{"formula": "Si-N bond breaking in silicon nitride (modeled by the cluster Si(NH2)(OH)2-N(SiH3)2) by an aqueous etchant of HF plus HCl", "case": "microsolvated by 3 additional H2O, c(preassociated etchant) = 1 mol/L, associative path", "xc": "LC-ωPBE-D3(BJ)/SMD//B3LYP-D4", "remark": "this method missed its lab check", "Gibbs energy of the reactant complex relative to the separated reactants (25 °C) [kJ/mol]": -26.1, "Gibbs energy of the first transition state relative to the separated reactants (Si-F forms, 25 °C) [kJ/mol]": -6.7, "Gibbs energy of the first intermediate relative to the separated reactants (adduct, 25 °C) [kJ/mol]": -38.9, "Gibbs energy of the second transition state relative to the separated reactants (H transfer, 25 °C) [kJ/mol]": -18.4, "Gibbs energy of the second intermediate relative to the separated reactants (adduct, 25 °C) [kJ/mol]": -50.2, "Gibbs energy of the third transition state relative to the separated reactants (Si-N breaks, 25 °C) [kJ/mol]": -35.5}
{"formula": "aqueous cleavage of the Si-O bond of Si(OH)3-OB(OH)2 (a cluster model of borosilicate glass) by HO2⁻ (keeping its O-O bond)", "case": "associative pathway, 3 additional explicit waters, etchant concentration 1 mol/L", "xc": "ωB97M-V/SMD//B3LYP-D4", "remark": "this method missed its lab check", "Gibbs energy of the reactant complex relative to the separated reactants (25 °C) [kJ/mol]": -19.8, "Gibbs energy of the first transition state relative to the separated reactants (Si-O forms, 25 °C) [kJ/mol]": 12.5, "Gibbs energy of the intermediate relative to the separated reactants (adduct, 25 °C) [kJ/mol]": -7.5, "Gibbs energy of the second transition state relative to the separated reactants (Si-O breaks and H transfer, 25 °C) [kJ/mol]": 31.5, "Gibbs energy of the product complex relative to the separated reactants (25 °C) [kJ/mol]": 0.0}
{"formula": "the aqueous cleavage of the Ti-O bond of Ti(OH)3-OTi(OH)3 (a cluster model of TiO2) by water", "case": "6 further explicit waters, in pure water, hydrolysis", "xc": "LC-ωPBE-D3(BJ)/SMD//B3LYP-D4", "remark": "this method missed its lab check; includes the metal's uptake of water; the metal may hold too few waters; forms with a further bridge, which can be much lower, were left out", "Gibbs energy of the reactant complex relative to the separated reactants (25 °C) [kJ/mol]": -4.1, "Gibbs energy of the transition state relative to the separated reactants (Ti-O breaks, 25 °C) [kJ/mol]": 23.6, "Gibbs energy of the product complex relative to the separated reactants (25 °C) [kJ/mol]": 22.3}
{"formula": "F⁻ attack on a Ge(OH)3-OGe(OH)3 cluster representing GeO2 with Ge–O bond rupture in aqueous medium", "case": "associative pathway, 4 additional explicit waters, etchant concentration 1 mol/L", "xc": "PBE0-D3(BJ)/SMD//B3LYP-D4", "remark": "this method missed its lab check", "Gibbs energy of the reactant complex relative to the separated reactants (25 °C) [kJ/mol]": -15.1, "Gibbs energy of the first transition state relative to the separated reactants (Ge-F forms, 25 °C) [kJ/mol]": 5.1, "Gibbs energy of the first intermediate relative to the separated reactants (adduct, 25 °C) [kJ/mol]": -12.0, "Gibbs energy of the second transition state relative to the separated reactants (H transfer, 25 °C) [kJ/mol]": 39.8, "Gibbs energy of the second intermediate relative to the separated reactants (adduct, 25 °C) [kJ/mol]": 42.5, "Gibbs energy of the third transition state relative to the separated reactants (Ge-O breaks and H transfer, 25 °C) [kJ/mol]": 40.5}
{"formula": "reaction of water with Si(OH)3–CH2Si(OH)3 (model compound for SiC or SiCO) that cleaves the Si–C linkage in aqueous solution", "case": "associative route in pure H₂O, 3 explicit waters in addition to the reactants", "xc": "ωB97M-V/C-PCM//B3LYP-D4", "remark": "this method missed its lab check", "Gibbs energy of the reactant complex relative to the separated reactants (25 °C) [kJ/mol]": 8.8, "Gibbs energy of the intermediate relative to the separated reactants (adduct, 25 °C) [kJ/mol]": 110.0, "Gibbs energy of the second transition state relative to the separated reactants (Si-C breaks and 3 H transfers, 25 °C) [kJ/mol]": 176.7, "Gibbs energy of the product complex relative to the separated reactants (25 °C) [kJ/mol]": -78.3}
{"formula": "Si–N bond cleavage by aqueous H2PO4⁻ in the silicon nitride cluster model Si(NHSiH3)(NH2)2-NHSiH3", "case": "associative pathway, 3 additional explicit waters, etchant concentration 1 mol/L", "xc": "LC-ωPBE-D3(BJ)/SMD//B3LYP-D4", "remark": "this method missed its lab check", "Gibbs energy of the reactant complex relative to the separated reactants (25 °C) [kJ/mol]": 5.3, "Gibbs energy of the first transition state relative to the separated reactants (Si-O forms, 25 °C) [kJ/mol]": 26.7, "Gibbs energy of the first intermediate relative to the separated reactants (adduct, 25 °C) [kJ/mol]": -30.4, "Gibbs energy of the second transition state relative to the separated reactants (H transfer, 25 °C) [kJ/mol]": -15.2, "Gibbs energy of the second intermediate relative to the separated reactants (adduct, 25 °C) [kJ/mol]": -11.9, "Gibbs energy of the third intermediate relative to the separated reactants (adduct, 25 °C) [kJ/mol]": -10.9}
{"formula": "Si–N bond scission by N(CH3)4⁺/OH⁻ in water for the Si(NHSiH3)(NH2)2-NH2 cluster model of silicon nitride", "case": "microsolvated by 3 additional H2O, c(preassociated etchant) = 1 mol/L, associative path", "xc": "PBE0-D3(BJ)/SMD//B3LYP-D4", "remark": "this method missed its lab check", "Gibbs energy of the reactant complex relative to the separated reactants (25 °C) [kJ/mol]": 13.9, "Gibbs energy of the first transition state relative to the separated reactants (Si-O forms, 25 °C) [kJ/mol]": 67.5, "Gibbs energy of the first intermediate relative to the separated reactants (adduct, 25 °C) [kJ/mol]": 33.8, "Gibbs energy of the second intermediate relative to the separated reactants (adduct, 25 °C) [kJ/mol]": 13.9, "Gibbs energy of the third intermediate relative to the separated reactants (adduct, 25 °C) [kJ/mol]": 19.0, "Gibbs energy of the product complex relative to the separated reactants (25 °C) [kJ/mol]": -46.1}
{"formula": "cleavage of Si(C(CH3)3)(OH)2-OSiH3 at its Si-O bond by HF in water, as a cluster model for a low-k film or a silane monolayer", "case": "associative pathway, 3 additional explicit waters, etchant concentration 1 mol/L", "xc": "ωB97M-V/SMD//B3LYP-D4", "remark": "this method missed its lab check", "Gibbs energy of the reactant complex relative to the separated reactants (25 °C) [kJ/mol]": 20.3, "Gibbs energy of the first transition state relative to the separated reactants (Si-F forms and H transfer, 25 °C) [kJ/mol]": 76.0, "Gibbs energy of the first intermediate relative to the separated reactants (adduct, 25 °C) [kJ/mol]": 69.8, "Gibbs energy of the second intermediate relative to the separated reactants (adduct, 25 °C) [kJ/mol]": 56.8, "Gibbs energy of the product complex relative to the separated reactants (25 °C) [kJ/mol]": 7.8}
{"formula": "F⁻ attack on a Zr(OH)3-OZr(OH)3 cluster representing ZrO2 with Zr–O bond rupture in aqueous medium", "case": "with 3 extra explicit water molecules and 1 M etchant, route where the new group first attaches to the metal", "xc": "r2SCAN-D4/SMD//B3LYP-D4", "remark": "this method missed its lab check; includes the metal's uptake of water; the metal may hold too few waters; forms with a further bridge, which can be much lower, were left out", "Gibbs energy of the reactant complex relative to the separated reactants (25 °C) [kJ/mol]": -42.3, "Gibbs energy of the first transition state relative to the separated reactants (Zr-F forms, 25 °C) [kJ/mol]": -27.2, "Gibbs energy of the intermediate relative to the separated reactants (with the bond whole and a new group other than water on the metal, 25 °C) [kJ/mol]": -97.8, "Gibbs energy of the second transition state relative to the separated reactants (Zr-O breaks, 25 °C) [kJ/mol]": -51.4}
{"formula": "aqueous cleavage of the Ge-O bond of Ge(GeH3)3-OH (a cluster model of germanium) by water", "case": "associative route in pure H₂O, 3 explicit waters in addition to the reactants", "xc": "ωB97M-V/SMD//B3LYP-D4", "remark": "this method missed its lab check", "Gibbs energy of the reactant complex relative to the separated reactants (25 °C) [kJ/mol]": 12.5, "Gibbs energy of the intermediate relative to the separated reactants (adduct, 25 °C) [kJ/mol]": 106.8, "Gibbs energy of the product complex relative to the separated reactants (25 °C) [kJ/mol]": 14.0}
{"formula": "the aqueous oxidation of the Si-Si bond of Si(SiH3)3-SiH3 (a cluster model of silicon) by H2O2 with HCl", "case": "3 further explicit waters, etchant at 1 mol/L, its parts already together, one-step oxidation", "xc": "PBE0-D3(BJ)/SMD//B3LYP-D4", "remark": "this method missed its lab check", "Gibbs energy of the reactant complex relative to the separated reactants (25 °C) [kJ/mol]": 29.4, "Gibbs energy of the transition state relative to the separated reactants (2 Si-O bonds form, Si-Si breaks, O-O breaks and 2 H transfers, 25 °C) [kJ/mol]": 120.5, "Gibbs energy of the product complex relative to the separated reactants (25 °C) [kJ/mol]": -420.4}
{"formula": "Si–O scission of SiF-O by H3PO4 in water, at a corner of a Si6O9 prism on the edge connecting its two triangles, the other corners carrying H, as a cluster model for SiO2", "case": "associative pathway, 3 additional explicit waters, etchant concentration 1 mol/L", "xc": "PBE0-D3(BJ)/SMD//B3LYP-D4", "remark": "this method missed its lab check", "Gibbs energy of the reactant complex relative to the separated reactants (25 °C) [kJ/mol]": 25.8, "Gibbs energy of the first transition state relative to the separated reactants (Si-O forms, 25 °C) [kJ/mol]": 46.5, "Gibbs energy of the first intermediate relative to the separated reactants (adduct, 25 °C) [kJ/mol]": 34.0, "Gibbs energy of the second transition state relative to the separated reactants (Si-O forms and H transfer, 25 °C) [kJ/mol]": 50.0, "Gibbs energy of the second intermediate relative to the separated reactants (adduct, 25 °C) [kJ/mol]": 50.1, "Gibbs energy of the third intermediate relative to the separated reactants (adduct, 25 °C) [kJ/mol]": 67.7}